Simulation summary

We ran LDA+SOC on scandium fluoride (ScF₃) (Pm3̄m) (remark: doubtful: it includes the strain energy of another functional's geometry) and found that its formation energy per atom is -4.16 eV per atom. In experiments on ScF3 (Pm-3m), the formation enthalpy is -4.12 eV/atom (298 K).
We ran PET-OMAD-S (machine-learned potential) on SSiSr₃ (P3m1) (pressurized to 4 GPa) and found that its cell volume per atom is 28.4 Å3/atom.
When CdCu₃O₈SiSn (R3m) ((0001)-plane biaxial strain: -1%) is calculated with GGA-PBEsol, the cell volume per atom is 11.1 Å3/atom.
We ran vdW-DF-C09 on lead titanate (PbTiO₃) (P4mm) ((001)-plane biaxial strain: +2.4%) and found that its theoretical E_g (direct) is 1.627 eV.
We ran DFT-LDA on NbSi₆TaTi (P2) and found that its near-Fermi-level density of states (DOS, window half-width ≈ 0.2 eV) is 0.246 states/eV per atom.
When Cs₄S₄Se (P4̄3m) is calculated with GGA-PBEsol, the electron effective mass m* is 2.40 m_0.
We ran GGA-PBEsol on C₂SiTa (P3m1) and found that its cell volume per atom is 12.2 Å3/atom.
We ran DFT-LDA on zinc tin nitride (ZnSnN₂) (P6̄m2) and found that its cell volume per atom is 12.5 Å3/atom.
When NiPdSi (F4̄3m) is calculated with GGA-PBEsol, the volumetric mass density is 7.611 g cm⁻³, the mean distance to the closest neighbouring atom is 2.392 angstrom, the lattice parameter a is 5.525 angstrom and the ⟨d_NN⟩ (Pd site, 4-fold coordination) is 2.392 angstrom.
When Al4AsSb3 (I-42m) is calculated with SCAN, the m_h* (harmonic average over directions) is 0.203 m_0, the G_Hill is 34.97 GPa, the polycrystalline Young's modulus (Hill) is 87.97 GPa, the C11 is 93.03 GPa and the C12 is 44.31 GPa.
We ran r²SCAN on O₁₀Ta₃V (Pm) ((001)-plane biaxial strain: +0.8%) and found that its m_h* (harmonic average over directions) is 2.404 m_0, its elastic strain energy is 1.241 meV per atom and its mean in-plane stress σ_∥ (positive = tensile) is 2.103 GPa.
We ran PET-OMat-S (machine-learned potential) on Mg₃O₄Zn (P4/mmm) (uniaxially strained by -2.4% along [001]) and found that its elastic strain energy is 3.749 meV per atom and its σ_uniaxial (tensile > 0) is -5.327 GPa.